First-principles data

formula & symmetry & system & theory & remark & result \\
\hline
molybdenum diselenide & #12 & fixed MoTe₂ cell & rVV10 & - & density of states within about 0.2 eV of the Fermi level 0.464 states/eV per atom \\
BiNS₂F₆ & #65 & - & rev-vdW-DF2 & - & mean electron mass 1.69 electron masses \\
HfNi₆Ge₆ & #191 & - & DFT (r2SCAN) & - & elastic constant C33 390.2 GPa; elastic constant C44 64.80 GPa; Poisson's ratio (Hill average) 0.316; longitudinal speed of sound in a polycrystal 5.290 km/s; transverse speed of sound in a polycrystal 2.742 km/s; elastic Debye temperature 386.5 K \\
SnWMoS₆ & #156 & - & r²SCAN+rVV10 & - & density of states within about 0.2 eV of the Fermi level 0.263 states/eV per atom \\
ordered SnZnTe₀.₇₅Se₁.₂₅ & #8 & - & rev-vdW-DF2 & doubtful: a label or description may not fit the structure that was computed & energy relative to the Cmm2 order with 58% unlike pairs -5.672 meV/atom \\
Fe₂Rh₅Si & #55 & - & DFT (r2SCAN) & - & longitudinal speed of sound in a polycrystal 6.068 km/s; transverse speed of sound in a polycrystal 3.206 km/s; elastic Debye temperature 450.4 K \\
ordered Sn₀.₇₅Ge₀.₂₅S & #160 & - & DFT-PBEsol & - & density 4.970 g/cm³; mean distance to the nearest neighbour 2.645 Å; lattice constant a 8.126 Å; lattice constant c 9.764 Å; mean distance from the S site to its 6 nearest neighbours 2.861 Å \\
hafnium triselenide & #11 & -0.75% [010] uniaxial strain & rev-vdW-DF2 & - & density of states within about 0.2 eV of the Fermi level 0.137 states/eV per atom; energy relative to the unstrained cell 0.624 meV/atom; uniaxial stress, positive in tension -0.894 GPa \\